First-principles data

1. Ca9Sn3O2 (space group P-3m1): r2SCAN calculated minimum direct band gap 0.41 eV, calculated band-gap energy (incl. SOC) 0.31 eV
2. MnSb4S7 (space group C2/m, monoclinic): HSE06 calculated minimum direct band gap 1.16 eV, calculated band-gap energy (incl. SOC) 1.04 eV
3. PuAg2Ba3O9 (space group P-3m1, trigonal): HSE06 calculated minimum direct band gap 0.62 eV
4. PuY3Rb3O8 (space group R-3m, rhombohedral): HSE06 calculated minimum direct band gap 3.53 eV
5. ZnFr2F5 (space group P4/mmm, tetragonal): HSE06 calculated minimum direct band gap 1.58 eV, calculated band-gap energy (incl. SOC) 1.58 eV
6. zinc pyroarsenate (space group C2/c, monoclinic): r2SCAN calculated minimum direct band gap 2.93 eV
7. WLaSr2O6 (space group P-1, triclinic): HSE06 calculated minimum direct band gap 0.61 eV
8. C13H18N4O2S (space group P-1, triclinic): HSE06 calculated minimum direct band gap 4.41 eV, calculated band-gap energy (incl. SOC) 4.38 eV
9. RbP2IO8 (space group C2/m, monoclinic): HSE06 calculated minimum direct band gap 3.95 eV, calculated band-gap energy (incl. SOC) 3.40 eV, calculated minimum direct band gap with spin-orbit coupling 3.61 eV
10. HgK2Cs2Sb2 (space group R-3m, rhombohedral): HSE06 calculated minimum direct band gap 1.50 eV, calculated band-gap energy (incl. SOC) 1.31 eV, calculated minimum direct band gap with spin-orbit coupling 1.31 eV
11. Ca5Po4Se (space group Immm): r2SCAN+rVV10 calculated minimum direct band gap 1.91 eV, calculated band-gap energy (incl. SOC) 0.98 eV
12. Li4Ce3Se8 (space group R-3m): HSE06 calculated minimum direct band gap 1.75 eV, calculated band-gap energy (incl. SOC) 1.63 eV
13. SrZnSe2O6 (space group P2_1/c, monoclinic): HSE06 calculated minimum direct band gap 5.98 eV, calculated band-gap energy (incl. SOC) 5.91 eV
14. YNdNBr3 (space group C2/m, monoclinic): HSE06 (remark: 4f levels left out) calculated minimum direct band gap 3.39 eV
15. C12H8F2N2 (space group P21/c): HSE06 calculated minimum direct band gap 3.00 eV, calculated band-gap energy (incl. SOC) 2.51 eV
16. TaTi2K3O8 (space group P-3m1, trigonal): HSE06 calculated minimum direct band gap 4.75 eV, calculated band-gap energy (incl. SOC) 4.48 eV, calculated minimum direct band gap with spin-orbit coupling 4.67 eV
17. monoclinic yttrium oxytungstate: HSE06 calculated minimum direct band gap 4.89 eV, calculated band-gap energy (incl. SOC) 4.81 eV, calculated minimum direct band gap with spin-orbit coupling 4.81 eV
18. KWO8P2 (space group P2_1/c, monoclinic): HSE06 calculated minimum direct band gap 3.07 eV
19. C3H5N9 (space group P-1, triclinic): HSE06 calculated minimum direct band gap 4.67 eV, calculated band-gap energy (incl. SOC) 4.53 eV
20. bismuth selenide (space group C2/m, monoclinic): HSE06 calculated minimum direct band gap 0.88 eV, calculated band-gap energy (incl. SOC) 0.57 eV, calculated minimum direct band gap with spin-orbit coupling 0.61 eV; vs measured: Bi2Se3 (tetradymite, R-3m): band gap 0.27 eV (298 K)
21. Cu2K2CsF7 (space group I4/mmm, tetragonal): HSE06 calculated minimum direct band gap 3.59 eV
22. Li4SBr2 (space group P4122): r2SCAN calculated minimum direct band gap 3.67 eV
23. silver dithionate (space group P2_1/c, monoclinic): HSE06 calculated minimum direct band gap 4.86 eV, calculated band-gap energy (incl. SOC) 4.77 eV
24. vanadium(III) oxybromide (space group Pmmn, orthorhombic): GW (G0W0@r2SCAN) calculated minimum direct band gap 2.06 eV, calculated band-gap energy (incl. SOC) 2.01 eV, quasiparticle weight at the valence band maximum 0.69, spectral weight of the quasiparticle peak at the CBM 0.67
25. IrCuTeO6 (space group P-31c, trigonal): HSE06 calculated minimum direct band gap 0.44 eV
26. AcMgAgP2 (space group P3m1): r2SCAN calculated minimum direct band gap 1.73 eV, calculated band-gap energy (incl. SOC) 1.07 eV
27. NpBa2O3N (space group Immm, orthorhombic): HSE06 calculated minimum direct band gap 3.02 eV
28. Li8Bi2PdO10 (space group C2/m): HSE06 calculated minimum direct band gap 2.65 eV, calculated band-gap energy (incl. SOC) 2.56 eV, calculated minimum direct band gap with spin-orbit coupling 2.65 eV
29. NaAsBr4 (space group C2/c, monoclinic): HSE06 calculated minimum direct band gap 3.55 eV, calculated band-gap energy (incl. SOC) 3.44 eV
30. IrAmRa2O6 (space group Fm-3m, cubic): HSE06 calculated minimum direct band gap 0.17 eV
31. PtH2Cl6 (space group C2/c, monoclinic): HSE06 calculated minimum direct band gap 2.91 eV, calculated band-gap energy (incl. SOC) 2.88 eV, calculated minimum direct band gap with spin-orbit coupling 2.91 eV
32. C16H13BrN2O2 (space group P-1, triclinic): HSE06 calculated minimum direct band gap 4.88 eV, calculated band-gap energy (incl. SOC) 4.84 eV